Ga3AlN4 (Pm), Al vacancy; r2SCAN with HSE06 band edges; transition level ε(2−/3−) measured from the VBM 2.62 eV; transition level ε(2−/3−) measured down from the CBM 1.10 eV
BaSi(PO4)2 (C2/m, no. 12), manganese incorporated on the silicon sublattice (Mn_Si); HSE; transition level ε(0/−) measured from the VBM 2.53 eV; transition level ε(0/−) measured down from the CBM 4.87 eV; transition level ε(−/2−) measured from the VBM 4.55 eV; transition level ε(−/2−) measured down from the CBM 2.84 eV
alpha-alumina (R-3c, no. 167), yttrium incorporated on the aluminum sublattice (Y_Al); r²SCAN; transition level ε(+/0) measured from the VBM -0.07 eV
CsErCdTe3 (Cmcm), Cs on Cd's site; HSE (remark: 4f levels left out); transition level ε(+/0) measured from the VBM 0.56 eV; transition level ε(+/0) measured down from the CBM 1.64 eV